## c-BAs, pressurized to 8 GPa
GW (G0W0@PBE) results
calculated Eg: 1.72 eV
measured: BAs (F-43m) at ambient pressure: band gap 1.8 eV (approximate value)

## α-Ga2O3 (R-3c, no. 167)
DFT (PBE) results
calculated Eg: 2.42 eV
measured: band gap 5.1 eV (α, corundum)

## ordered ZnS0.5Te0.5 (R3m, no. 160), uniaxial strain ε = -0.5% along [0001]
HSE06@PBE results
calculated Eg: 1.13 eV
measured: unstrained ZnS0.5Te0.5 (alloy): band gap 2.36 eV

## beta-NaN3, -1.6% isotropic strain within the (0001) plane
HSE06@PBE results
calculated Eg: 5.21 eV

## MgZnO2 (R3m), +2.25% uniaxial strain along [11-20]
HSE06@PBE results
calculated Eg: 3.39 eV
measured: Mg0.5Zn0.5O (alloy): band gap 4.5 eV (film)

## AuBaAs (P63/mmc, no. 194)
hybrid DFT (HSE06) results
calculated Eg: 0.00 eV

## NbWC2 (Pmm2, no. 25)
DFT (r2SCAN) results
calculated Eg: 0.00 eV

## chalcopyrite NaPN2
HSE06@PBE results
calculated Eg: 6.14 eV

## rock-salt BaO, pressurized to 1.5 GPa
GW (G0W0@PBEsol) results
calculated Eg: 3.15 eV
measured: BaO (rocksalt, Fm-3m) at ambient pressure: band gap 4.0 eV

## alpha-Hf, +4.5% shear, axes [0001] and [11-20]
DFT (r2SCAN) results
calculated Eg: 0.00 eV
measured: unstrained Hf (hcp, P63/mmc): band gap 0 eV (a metal, no gap)

## CuScO2 (R-3m)
vdW-DF-C09 results
calculated Eg: 1.08 eV
measured: CuScO2 (phase not stated): band gap 3.5 eV

## CdCl2-type CdBr2, pressurized to 4 GPa
HSE06@PBE results
calculated Eg: 3.78 eV
measured: CdBr2 (R-3m) at ambient pressure: band gap 4.47 eV